Simulation summary

crystal & space group & system & functional & remark & result \\
\hline
SrAl2Te4 & P4/nbm & - & r2SCAN+rVV10 & - & mean onsite force constant of the strontium atoms 43 N/m; mean onsite force constant of the aluminum atoms 135 N/m; mean onsite force constant of the tellurium atoms 100 N/m \\
Na3VOS3 & Cmc21 & - & DFT (r2SCAN) & - & frequency of the highest polar LO mode 917 cm^-1 \\
Cu2InGaS4 & I-4 & - & DFT (r2SCAN) & - & specific heat at constant volume at 298 K 0.412 J/g·K \\
Sr2MgPtO6 & R-3 & - & DFT (r2SCAN) & - & minimum platinum–oxygen bond distance d$_{min}$ 1.94 Å; minimum magnesium–oxygen bond distance d$_{min}$ 2.03 Å; minimum strontium–oxygen bond distance d$_{min}$ 2.57 Å \\
Ba2BiSbO6 & C2/m & - & DFT (r2SCAN) & - & calculated direct gap E$_g$^dir 3.29 eV; calculated band gap with SOC 2.02 eV \\
TaAgS$_3$ & Cmcm, no. 63 & n-type carriers & r2SCAN + SOC & The undoped crystal's own electrons and holes change the coefficient by 10 μV/K or more up to 10¹⁹ per cm³ at 300 K, up to 10²⁰ at 600 K and up to 10²⁰ at 900 K, and the second set's often at heavier doping and lower temperature too. Those values, of which some even have their sign reversed, hang on the gap, and on giving electrons and holes the same relaxation time. r2SCAN usually makes a gap too narrow. HSE06 gives these bands a gap of 0.41 eV & S at carrier concentration 1e+18 cm⁻³ and T = 300 K 16 uV/K; S at carrier concentration 1e+19 cm⁻³ and T = 300 K -86 uV/K; S at carrier concentration 1e+20 cm⁻³ and T = 300 K -72 uV/K; S at carrier concentration 1e+21 cm⁻³ and T = 300 K -28 uV/K \\
β-SeO2 & Pmc21 & - & r2SCAN+rVV10 & without LO-TO splitting & maximum zone-center phonon frequency (no LO-TO splitting) 927 cm^-1 \\
beta-calcium pentafluoroaluminate & - & - & DFT (r2SCAN) & - & phonon contribution to the Helmholtz free energy (T = 50 K) 60 meV/atom; phonon contribution to the Helmholtz free energy (T = 100 K) 59 meV/atom; phonon contribution to the Helmholtz free energy (T = 200 K) 49 meV/atom; phonon contribution to the Helmholtz free energy (T = 298 K) 31 meV/atom; phonon contribution to the Helmholtz free energy (T = 600 K) -61 meV/atom; phonon contribution to the Helmholtz free energy (T = 1000 K) -239 meV/atom \\
orthorhombic dibarium pyrophosphate & - & - & DFT (r2SCAN) & - & optical dielectric constant 2.62; lattice contribution to the static dielectric constant 5.05; refraction index 1.62; birefringence magnitude 0.005; R (below E$_g$) 0.056; electronic dipole polarizability 15.2 Å³ per formula unit \\
WTiN$_2$ & P4/mmm, no. 123 & - & DFT (r2SCAN) & has imaginary modes; without LO-TO splitting & maximum zone-center phonon frequency (no LO-TO splitting) 511 cm^-1 \\
As₂FeInO₈ & I-4m2, No. 119 & - & r2SCAN+U & - & specific heat at constant volume at 298 K 0.491 J/g·K \\
AlAuSe$_2$ & Ibam, no. 72 & at a temperature of 300 K & r2SCAN+rVV10 & - & κ$_L$ along a in a single 100 nm grain 2.4 W/(m·K); intragrain lattice thermal conductivity along b for a grain size of 100 nm 0.68 W/(m·K); c-axis lattice thermal conductivity of a single 100 nm grain 4.7 W/(m·K) \\